Simulation summary

According to transition-state theory on r2SCAN+rVV10 (no better than guessing on published processes), the initial uptake of tricarbonyl(trimethylenemethane)ruthenium after the inhibitor butylphosphonic acid (100 Pa; a full layer wherever it stays) on amorphous WO3 with 4.1 OH per nm² (a model of tungsten's native oxide) versus amorphous SiO2 with 4.1 OH per nm² (precursor at 10 Pa) (remark: this method missed its lab check on sticking probabilities; first steps on ideal surfaces, not a film's selectivity; one patch of a glass that a learned potential made; the limits are for a further step that takes 1 s or no time; the reference surface relaxed to a lower form; the slab has a lower form; this approach missed its lab check on selectivity; uptake on SiO2 may be too high; uptake on oxidised W is rough) has a lower bound on log₁₀(r_W,ox/r_SiO2) for oxidized W at 150 °C of 12.7, a lower bound on log₁₀(r_W,ox/r_SiO2) for oxidized W at 250 °C of 7.9, a lower bound on log₁₀(r_W,ox/r_SiO2) for oxidized W at 350 °C of 4.7, a log10 of the oxidized-W/SiO2 uptake rate ratio, upper limit, at 150 °C of 14.9, a log10 of the oxidized-W/SiO2 uptake rate ratio, upper limit, at 250 °C of 12.2 and a log10 of the oxidized-W/SiO2 uptake rate ratio, upper limit, at 350 °C of 10.3.